DFT results

At the HSE06 level, CaWN2 (R3m) shows a calculated band gap of 0.9 eV.
According to r2SCAN, CrWO4 (C2/m) has a density of 7.95 g/cm³ and a cohesive energy of 6.15 eV/atom.